Ca2Pt2In [C2/c] (+1.5% biaxial strain in the (100) plane, other dimensions held) was studied in HSE06, where its density of states N(E) averaged over approximately E_F ± 0.2 eV equals 0.287 states/eV per atom, its strain energy per atom equals 5.139 meV atom⁻¹ and its average in-plane stress (tensile positive) equals 2.307 GPa.

In2Sc3GaN6 (indium scandium gallium nitride) [Pm] was studied in LDA (remark: doubtful: it includes the strain energy of another functional's geometry), where its E_f equals -1.15 eV/atom.